{"formula": "Ru(0001), with a quarter layer of O in hcp hollows (2×2)", "case": "surface Ru atom (bonded to 9 Ru, and to N of the adsorbate; 1.2 Å below the adsorbate-free surface's top heavy atom) beside intact adsorbed NH, coverage 0.99 per nm²", "xc": "r2SCAN+rVV10", "shortest Ru–Ru bond length [Å]": 2.59, "maximum bond distance r_max(Ru–Ru) [Å]": 2.74, "interatomic distance of the Ru-N bond (substrate to adsorbate) [Å]": 1.99}